Computed values

baddeleyite-type hafnia, Al(Hf)-Cuᵢ complex, charge 0
functional: r2SCAN meta-GGA
remark: such values missed their lab check
defect-induced change in the 1s binding energy of one oxygen atom 3.0 Å from the center of the defect (initial-state model, relative to the perfect crystal): 0.48 eV
defect-induced change in the 1s binding energy of one oxygen atom 3.1 Å from the center of the defect (initial-state model, relative to the perfect crystal): 0.40 eV
defect-induced change in the 1s binding energy of one oxygen atom 3.8 Å from the center of the defect (initial-state model, relative to the perfect crystal): -0.04 eV
defect-induced change in the 1s binding energy of one oxygen atom 5.9 Å from the center of the defect (initial-state model, relative to the perfect crystal): -0.16 eV

monoclinic zirconium dioxide (P2₁/c, monoclinic), C(O)-Ga(Zr) complex, charge +3, on the O site with 3 Zr at 2.05 to 2.16 Å
functional: r2SCAN meta-GGA
remark: such values missed their lab check
initial-state O 1s BE shift vs. pristine bulk (one atom at 1.9 Å from the defect center, lower-valued of 2 distinct environments there): 2.69 eV
initial-state O 1s core-level binding energy shift relative to the pristine crystal for an atom 1.9 Å from the defect center (higher value of 2 inequivalent site types at that distance): 2.79 eV
defect-induced change in the 1s binding energy of one oxygen atom 2.1 Å from the center of the defect (initial-state model, relative to the perfect crystal): 0.88 eV
defect-induced change in the 1s binding energy of one oxygen atom 2.4 Å from the center of the defect (initial-state model, relative to the perfect crystal): 0.60 eV
defect-induced change in the 1s binding energy of one oxygen atom 2.8 Å from the center of the defect (initial-state model, relative to the perfect crystal): 0.60 eV
defect-induced change in the 1s binding energy of one oxygen atom 2.9 Å from the center of the defect (initial-state model, relative to the perfect crystal): 0.52 eV

Cu2O (Pn-3m), Zn on Cu's site next to Zn on Cu's site, charge 0
functional: r2SCAN meta-GGA
remark: such values missed their lab check
initial-state O 1s BE shift vs. the perfect crystal (avg. of 4 atoms, 2.6 Å from defect center): -0.29 eV

monoclinic gallium(III) oxide, Al(Ga)-In(Ga) complex, charge 0, on the Ga site with 6 O at 1.94 to 2.07 Å
functional: r2SCAN meta-GGA
remark: such values missed their lab check
defect-induced change in the 1s binding energy of one oxygen atom 1.3 Å from the center of the defect (initial-state model, relative to the perfect crystal): -0.27 eV
defect-induced change in the 1s binding energy of one oxygen atom 1.4 Å from the center of the defect (initial-state model, relative to the perfect crystal): -0.12 eV
defect-induced change in the 1s binding energy of one oxygen atom 2.4 Å from the center of the defect (initial-state model, relative to the perfect crystal): -0.11 eV
defect-induced change in the 1s binding energy of one oxygen atom 2.5 Å from the center of the defect (initial-state model, relative to the perfect crystal): -0.14 eV
initial-state O 1s BE shift vs. pristine bulk (one atom at 2.6 Å from the defect center, lower-valued of 2 distinct environments there): -0.14 eV
initial-state O 1s core-level binding energy shift relative to the pristine crystal for an atom 2.6 Å from the defect center (higher value of 2 inequivalent site types at that distance): -0.03 eV